Computed values

S segregated at the Σ7 (321)[$\bar{1}$11] symmetric tilt grain boundary in fcc Ir, areal solute density 1/0.83 nm⁻² by r2SCAN (remark: not checked against measurements) → solute segregation energy at the fracture surface, lowest-energy site of both surfaces, relative to a substitutional site in bulk Ir (negative means attraction to the surface) -5.14 eV
S segregant at the N-terminated Ir(111)/TiN(111) coincidence interface, area per solute 1.02 nm², supercell with 16:13 surface cells, rotation angle 13.9°, in-plane strains in TiN of 0.8% and 0.8% by r2SCAN (remark: not checked against measurements; an idealized interface, with no sites tried inside the TiN) → free-surface segregation energy of a substitutional solute in bulk iridium, segregated to the TiN fracture surface (negative if bound) -1.97 eV